Q: What does PBEsol on HSE06 geometries give for the (Oᵢ–Si_Ga) defect complex in beta-Ga₂O₃ (charge 0, spin 1/2, on the Ga site with 4 O at a mean 1.84 Å, about C1 symmetry, nucleus: Ga with 6 O at 1.93 to 2.12 Å, 2.6 Å from the atom with the most spin) (remark: this charge is never the stable one)?
A: The ⁶⁹Ga quadrupolar coupling constant CQ is -14.5 MHz and the site spin magnetisation (Voronoi-cell integration) is -0.002 electrons.

Task: estimate the PBEsol on HSE06 geometries result for the Coᵢ defect in wurtzite GaN [P6₃mc, no. 186] (charge +2, spin 3/2, about C3v symmetry, nucleus: Ga with 4 N at 1.93 to 2.00 Å, 4.03 Å from the atom with the most spin, mean of 3 alike).
Answer: ⁶⁹Ga quadrupolar coupling constant CQ 19.9 MHz and site spin magnetisation (Voronoi-cell integration) 0.018 electrons

Q: What does r2SCAN on HSE06 geometries give for the (Li_Zn–F_O) defect complex in monoclinic InGaZnO₄ [P2/m, no. 10] (Ga and Zn ordered in rows, charge +2, spin 1, on the O site with 3 In and 1 Zn at a mean 2.12 Å, about C1 symmetry, nucleus: Ga with 5 O at 1.87 to 2.11 Å, 1.91 Å from the atom with the most spin)?
A: The ⁶⁹Ga quadrupolar coupling constant CQ is -14.0 MHz and the site spin magnetisation (Voronoi-cell integration) is -0.011 electrons.